First-principles data

We ran r2SCAN on a slab cut parallel to the (100) plane of WTa (approximately 11 Å thick, with Ti on the outermost Ta sites) and found that its density of states within about 0.2 eV of the Fermi level is 1.033 states/eV per atom.
When the (010) surface of Sb2SeTe2 [C2/m] (4.2 Å film) is calculated with PBE, the electron affinity is 3.2 eV.
When the (0 0 1) facet of BiGaRu₂ [P2₁, No. 4] (10.1-Å-thick slab) is calculated with PBEsol, the theoretical band gap is 0.0 eV.
When a neutral Cu monovacancy in TlCu₂LaBa₂O₇ [Pmm2, No. 25] (calculated in a cell of 26 atoms) is calculated with PBE, the density of states within about 0.4 eV of the Fermi level is 0.298 states/eV per atom.
When the (1 1 0) facet of CsCl-type ScAg (7.2-Å-thick slab) is calculated with WC, the density of states within about 0.2 eV of the Fermi level is 1.123 states/eV per atom.
We ran LDA on the (1 0 0) facet of Fe₂LaSi₂ [I4/mmm, No. 139] (8.1-Å-thick slab) (remark: doubtful) and found that its work function is 4.4 eV.
We ran LDA on the (0 1 0) facet of Ni₂GeSi [P2₁/m, No. 11] (8.4-Å-thick slab) and found that its density of states within about 0.2 eV of the Fermi level is 0.418 states/eV per atom.
When a sheet of W2MoS6 is calculated with HSE06@PBE, the theoretical widest gap near the Fermi level is 2.479 eV and the theoretical gap between filled and empty levels is 2.479 eV.
When CoLiAs [P4/nmm, No. 129] is calculated with PBE, the theoretical band gap is 0.0 eV.
When the (110) surface of HfSiO4 [I41/amd] (9.3 Å film) is calculated with PBE, the ionization potential is 7.9 eV.
When bulk InSe (rhombohedral, R3m) is measured, the smallest direct gap is 1.35 eV. We ran LAK on a 2D form of InSe [R3m, No. 160] (1 monolayer) and found that its theoretical smallest direct gap is 2.465 eV.
We ran LAK on a neutral As monovacancy in Al₂SbAs [P4̄m2, No. 115] (calculated in a cell of 32 atoms) (remark: doubtful) and found that its net spin moment of the cell is 1.001 μB.